According to r2SCAN, tetragonal La3BN3 [#123] has a nearest neighbours (B–N) of 1.40 Å and a nearest neighbours (La–N) of 2.42 Å.